Calculated properties

Calculations on Al4BP5 (space group I-4m2) with PET-MAD-S 1.6 (machine-learned potential) yield a shear modulus (Hill average) of 58.27 GPa, a Young's modulus (Hill average) of 143.9 GPa, an elastic constant C11 of 172.2 GPa, an elastic constant C12 of 30.36 GPa, an elastic constant C13 of 61.84 GPa and an elastic constant C33 of 164.6 GPa.

With SevenNet-0 (machine-learned potential), we obtain for NaKTe (space group F-43m) a shear modulus (Hill average) of 3.72 GPa, a Young's modulus (Hill average) of 10.28 GPa, an elastic constant C11 of 23.69 GPa, an elastic constant C12 of 10.33 GPa, an elastic constant C44 of 2.45 GPa and a Poisson's ratio (Hill average) of 0.384.

With MACE-MPA-0 (machine-learned potential), we obtain for CaS2 (space group Immm) a shear modulus (Hill average) of 16.52 GPa, a Young's modulus (Hill average) of 44.24 GPa, a Poisson's ratio (Hill average) of 0.339, a longitudinal speed of sound in a polycrystal of 5.284 km/s, a transverse speed of sound in a polycrystal of 2.607 km/s and an elastic Debye temperature of 303.2 K.

Calculations on Ba2ZnO2Cl2 (space group C2/m) with MACE-MPA-0 (machine-learned potential) yield a shear modulus (Hill average) of 11.80 GPa, a Young's modulus (Hill average) of 31.62 GPa, a Poisson's ratio (Hill average) of 0.340, a longitudinal speed of sound in a polycrystal of 3.363 km/s, a transverse speed of sound in a polycrystal of 1.656 km/s and an elastic Debye temperature of 190.8 K.

Calculations on Y3Sc2AlN6 (space group P4/mmm) with PBEsol yield a shear modulus (Hill average) of 137.4 GPa, a Young's modulus (Hill average) of 330.6 GPa, an elastic constant C11 of 367.0 GPa, an elastic constant C12 of 85.85 GPa, an elastic constant C13 of 97.94 GPa and an elastic constant C33 of 368.8 GPa.

With GFN1-xTB (tight binding), we obtain for Al3InGa2As2P4 (space group C2) a shear modulus (Hill average) of 30.15 GPa, a Young's modulus (Hill average) of 78.85 GPa, a highest zone-centre vibration of the computed cell of 406.0 cm⁻¹, an energy of mixing from In2GaAsP2 and Al2GaAsP2 in the I-4m2 structure of -85.74 meV/atom, a Poisson's ratio (Hill average) of 0.308 and a Vickers hardness (empirical estimate) of 4.553 GPa.

Calculations on RbMgScCl6 (space group P312) with PET-OMAD-S (machine-learned potential) yield a shear modulus (Hill average) of 8.11 GPa, a Young's modulus (Hill average) of 21.19 GPa, an elastic constant C11 of 36.52 GPa, an elastic constant C12 of 15.70 GPa, an elastic constant C13 of 10.32 GPa and an elastic constant C33 of 23.84 GPa.

Calculations on RbScC2O6 (space group R-3) with SevenNet-0 (machine-learned potential) yield a shear modulus (Hill average) of 20.48 GPa, a Young's modulus (Hill average) of 52.84 GPa, an elastic constant C11 of 124.2 GPa, an elastic constant C12 of 35.34 GPa, an elastic constant C13 of 28.00 GPa and an elastic constant C33 of 32.68 GPa.

Calculations on Bi2Pd (space group I4/mmm) with PET-OMAD-S (machine-learned potential) yield a shear modulus (Hill average) of 14.35 GPa, a Young's modulus (Hill average) of 39.61 GPa, an elastic constant C11 of 89.38 GPa, an elastic constant C12 of 51.77 GPa, an elastic constant C13 of 38.67 GPa and an elastic constant C33 of 69.03 GPa.

Calculations on AgCu3Al4 (space group Cmmm) with MACE-MPA-0 (machine-learned potential) yield a shear modulus (Hill average) of 27.33 GPa, a Young's modulus (Hill average) of 75.45 GPa, a Poisson's ratio (Hill average) of 0.380, a longitudinal speed of sound in a polycrystal of 4.888 km/s, a transverse speed of sound in a polycrystal of 2.150 km/s and an elastic Debye temperature of 297.9 K.

With MACE-MPA-0 (machine-learned potential), we obtain for Sr6PbO8 (space group Fm-3m) a shear modulus (Hill average) of 47.49 GPa, a Young's modulus (Hill average) of 118.1 GPa, an elastic constant C11 of 145.2 GPa, an elastic constant C12 of 42.25 GPa, an elastic constant C44 of 45.00 GPa and a Poisson's ratio (Hill average) of 0.243.

Calculations on IrNiSn4 (space group P4/mmm) with SevenNet-0 (machine-learned potential) yield a shear modulus (Hill average) of 16.74 GPa, a Young's modulus (Hill average) of 47.35 GPa, an elastic constant C11 of 118.4 GPa, an elastic constant C12 of 79.75 GPa, an elastic constant C13 of 78.57 GPa and an elastic constant C33 of 118.7 GPa.